| compound | symmetry | system | theory | result |
|---|---|---|---|---|
| kesterite Ag2ZnSnTe4 | - | - | Boltzmann equation in r2SCAN | Wigner coherence term as a fraction of the total lattice thermal conductivity at room temperature (r2SCAN, Boltzmann transport) 4.71 %; ratio of largest to smallest principal lattice thermal conductivity at room temperature from the phonon Boltzmann equation at the r²SCAN level 1.02; minimum principal component of κph(300 K) from the BTE at the r²SCAN level 1.66 W/m·K; mean phonon Γ/ω at room temperature (r2SCAN BTE) 3.85 %; direction-averaged lattice contribution to the thermal conductivity at room temperature from Boltzmann transport theory at the r2SCAN level 1.69 W/m·K |
| Ti6ON5 | C2/m | - | DFT-r2SCAN | ρ(300 K) for 8 nm × 8 nm wire from r2SCAN 40.3 uOhm cm |
| tetragonal MnFe2Co3(111) surface | P4/mmm, No. 123 | - | DFT-r2SCAN | surface energy σ 2.89 J/m² |
| orthorhombic LiPrIn2 | Cmcm, No. 63 | - | Meep, on r2SCAN+rVV10 | photomask dense-line image contrast 93.1 %; best focus (BF) difference between two pitches on the photomask 15.8 nm |
| tetragonal ordered InSb0.5P0.5 | I-42d, No. 122 | - | DFT-r2SCAN | atomic volume 30.1 Å3/atom |
| ScCu3Al2 | P-3m1 | (10-11) surface | DFT-r2SCAN | electron work function 4.14 eV |
| cassiterite (tin dioxide) | - | - | DFT-r2SCAN | minimum splitting between the top two valence bands near the VBM 0.63 eV; mh* along the lightest direction 1.45 m_e; maximum eigenvalue of the hole effective-mass tensor 1.95 m_e; absolute VBM offset between spin channels 0.00 eV; energy separation to the next band at the valence band maximum 0.77 eV |
| orthorhombic lithium metathiogermanate (Li2GeS3) | Cmc2_1, No. 36 | (100) surface plane | DFT-r2SCAN | ionization potential 6.20 eV |
| Cu2MgSnTe4 | I-42m | - | r2SCAN+rVV10 | r2SCAN-BTE κl ∥ a at room temperature 6.46 W/m·K; b-axis κl at room temperature obtained by solving the BTE with the r²SCAN functional 6.46 W/m·K; c-axis lattice thermal conductivity at room temperature from the Boltzmann transport equation with r2SCAN 5.08 W/m·K; phonon mean-free-path at a normalised accumulated thermal conductivity of 0.5 at room temperature (Peierls–Boltzmann equation, r²SCAN) 109.2 nm; mean κ_lat at room temperature with no phonon–isotope scattering (r2SCAN phonon BTE) 6.11 W/m·K; four-phonon scattering rate of heat-carrying phonons normalized to their total rate at room temperature (Boltzmann equation, r2SCAN functional) 18.0 % |
| hexagonal Hf2GaC(10-11) surface | P6_3/mmc, No. 194 | - | DFT-r2SCAN | surface energy σ 2.19 J/m² |
| monoclinic CdC6O2N10H8 | P2_1/c, No. 14 | - | DFT-HSE06 | calculated direct gap Eg^dir 5.98 eV; bandgap calculated with spin–orbit coupling (SOC) 5.97 eV |
| PbSb2Te4 | R-3m | temperature: 300 | r2SCAN+rVV10 | c-axis lattice thermal conductivity at room temperature from the Boltzmann transport equation with r2SCAN 0.56 W/m·K |
| WC-type ZrSe | P-6m2 | - | DFT-r2SCAN | root-mean-square band velocity at EF 3.23 10⁵ m/s; a-axis plasma frequency 0.99 eV; plasma frequency ωp along b 0.99 eV; unscreened plasma frequency along c 1.18 eV |
| hexagonal GeNb3S6 | P6_3/mcm, No. 193 | - | DFT-r2SCAN | bulk modulus B0 69 GPa |
| CaAl2S4 | R-3m | (0001) surface | r2SCAN+rVV10 | surface energy σ 0.12 J/m² |
| triclinic NaLiAs2S4 | P1, No. 1 | - | PBEsol, with HSE06's band energies | acoustic-phonon contribution to the hole resistivity, to the nearest 5% 10 %; momentum scattering time of holes 9 fs; hole mobility along the highest-mobility axis (full matrix elements) 22 cm²/Vs; p-type Seebeck coefficient magnitude predicted by that model for 10¹⁸ carriers/cm³ 540 uV/K; HSE06 valence-band density-of-states mass 1.42 m_e; weighted hole mobility μ(m*_DOS/me)^(3/2) 30 cm²/Vs |